First-principles data

1. C16H18N2Zn (space group No. 2): r2SCAN + spin-orbit coupling valence-band spin splitting 0.00 meV, α (VB spin splitting) 0.00 eV Å, conduction-band spin splitting Δc 0.00 meV, spin-splitting parameter α of the conduction band 0.00 eV Å
2. HfNb4S8 (space group P63/mmc): r2SCAN + spin-orbit coupling valence-band spin splitting 0.00 meV, α (VB spin splitting) 0.00 eV Å, conduction-band spin splitting Δc 0.00 meV, spin-splitting parameter α of the conduction band 0.00 eV Å
3. CsScSnCl6 (cesium scandium tin chloride) (space group No. 149): r2SCAN + spin-orbit coupling valence-band spin splitting 21 meV, conduction-band spin splitting Δc 21 meV
4. C10H16O4S2 (space group P-1): r2SCAN + spin-orbit coupling valence-band spin splitting 0.00 meV, α (VB spin splitting) 0.00 eV Å, conduction-band spin splitting Δc 0.00 meV, spin-splitting parameter α of the conduction band 0.00 eV Å
5. CaBi2Ta2O9 (calcium bismuth tantalum oxide) (space group No. 36): r2SCAN + spin-orbit coupling valence-band spin splitting 8 meV, conduction-band spin splitting Δc 48 meV, spin-splitting parameter α of the conduction band 0.52 eV Å
6. Tl2(SH)Br (space group P21/m): r2SCAN + spin-orbit coupling valence-band spin splitting 0.00 meV, α (VB spin splitting) 0.00 eV Å, conduction-band spin splitting Δc 0.00 meV, spin-splitting parameter α of the conduction band 0.00 eV Å
7. NaLi2InBr6 (sodium lithium indium bromide) (space group No. 146): r2SCAN + spin-orbit coupling valence-band spin splitting 21 meV, α (VB spin splitting) 0.08 eV Å, conduction-band spin splitting Δc 0.00 meV
8. C12H9NO3 (space group No. 2): r2SCAN + spin-orbit coupling valence-band spin splitting 0.00 meV, α (VB spin splitting) 0.00 eV Å, conduction-band spin splitting Δc 0.00 meV, spin-splitting parameter α of the conduction band 0.00 eV Å